Simulation summary

r2SCAN run on rocksalt lithium chloride finished: net spin moment = 0.00 μB/atom
r2SCAN+rVV10 run on bismuth tetroxide (BiO2) (space group C2/c) finished: heat of formation = -1.18 eV atom⁻¹
r2SCAN+rVV10 run on uranyl dibromide (UO2Br2) (space group Pmna) finished: volume per atom = 25.2 Å3/atom
PBE run on YPd2In (space group Fm-3m), (331) surface finished: E_surf = 1.12 J/m^2